Simulation summary

At the SCAN level, Ga2AsSb (space group P-4m2) (+2.25% biaxial strain in the (001) plane) shows a calculated electronic band gap of 0.00 eV. Experiment gives unstrained GaAs0.5Sb0.5 (alloy, F-43m) a band gap of 0.81 eV. According to PET-MAD-S 1.6 (machine-learned potential), monoclinic InAl2GaBAs5 (space group Cm, no. 8) has an incompressibility of 71 GPa. At the DFT-r2SCAN level, hexagonal Mn3Pb (space group P6_3/mmc, no. 194) shows a DOS within ~0.2 eV of EF of 0.696 states/eV per atom, a DOS spin polarization near EF of -55.35 % and a highest spin magnetic moment among all atomic sites of 4.051 μB. According to DFT (LDA), CaGeTe2 (space group R-3m) (remark: without LO-TO splitting) has a highest-frequency Γ mode without LO–TO splitting of 205 1/cm.